Simulation summary

Within r2SCAN + SOC, monoclinic ZrH2I2Br2 [C2/m] is found to have a r2SCAN gap with SOC of 1.19 eV. triclinic RbTl2TiBr6 [P-1] was studied in r2SCAN+U+rVV10, where its titanium electric field gradient (Vzz) equals 8.43 ×10²¹ V/m², its η of the EFG at Ti equals 0.21, its Ti quadrupolar coupling magnitude equals 50.4 MHz and its highest nuclear quadrupole resonance frequency of titanium equals 10.7 MHz. Within r²SCAN, monoclinic SrAg2ZnF6 [P2_1/c] is found to have an E_hull of 60 meV/atom, a cohesive energy Ec of 3.89 eV per atom and a crystal density of 5.50 g cm⁻³. Within r²SCAN, tetragonal ScTiP [P4/nmm] is found to have an unscreened intraband plasma energy of 3.44 eV, a minimum unscreened plasma energy over polarizations of 2.32 eV, a lowest-energy plasmon of 18.06 eV, a solar absorptance at zero transmittance of 50 %, a luminous transmittance of a 10 nm thick film of 33 % and a hyperbolic bandwidth of 0.00 eV. hexagonal La6Al2Ge [P-62m] was studied in r²SCAN, where its La 5d orbital occupancy per atom equals 2.2, its band center ε_5d − EF of occupied La states equals -1.31 eV, its La 4f orbital occupancy per atom equals 0.1, its band center ε_4f − EF of occupied La states equals -0.93 eV, its Al 3p orbital occupancy per atom equals 2.1 and its band center ε_3p − EF of occupied Al states equals -1.06 eV. Within r2SCAN+U, rhombohedral Na2Ni3Cl8 [R-3m] is found to have a shortest Ni–Cl bond length of 2.42 Å and a shortest Na–Cl bond length of 2.77 Å. orthorhombic Pb2CuUSe5 [Cmc2_1] was studied in r2SCAN+rVV10, where its Pb 6s orbital occupancy per atom equals 1.9, its occupied Pb 6s band center relative to the valence band maximum equals -7.59 eV, its Pb 6p orbital occupancy per atom equals 1.6, its Cu 3d orbital occupancy per atom equals 9.7, its occupied Cu 3d band center relative to the valence band maximum equals -2.00 eV and its U 6d orbital occupancy per atom equals 2.7. orthorhombic Y5ScIr6 [Cmmm] was studied in r²SCAN, where its shortest Sc–Ir bond length equals 2.87 Å and its shortest Y–Ir bond length equals 2.88 Å. monoclinic PdAuO2 [C2/m] was studied in r²SCAN, where its spectral position of the reflectivity minimum equals 460 nm and its reflectance at the dip equals 28 %. Within r²SCAN, tetragonal ThRhSi3 [I4mm] is found to have a thorium electric field gradient (Vzz) of 5.94 ×10²¹ V/m², a η of the EFG at Th of 0.00, a Th quadrupolar coupling magnitude of 447 MHz, a highest nuclear quadrupole resonance frequency of thorium of 134 MHz, a rhodium electric field gradient (Vzz) of -1.32 ×10²¹ V/m² and a η of the EFG at Rh of 0.00. Within r²SCAN, tetragonal LaIrSbO [P4/nmm] is found to have a C11 of 193 GPa, a C12 of 80.2 GPa, a C13 of 68.8 GPa, a C33 of 93.4 GPa, a C44 of 49.0 GPa and a C66 of 78.7 GPa. C13H14FNO7S [P21] was studied in r2SCAN+rVV10 shifted to the HSE06 gap, where its energy at which direct absorption first reaches 1 per micrometre equals 4.43 eV, its calculated energy difference ΔE (absorption onset minus band gap) equals 0.07 eV, its energy at which direct absorption first reaches 10 per micrometre equals 4.43 eV, its absorption coefficient at 589 nm from direct transitions equals 0.00 per μm and its maximum theoretical PV efficiency for a 0.5-micrometer-thick absorber (direct absorption only) equals 0.0 %.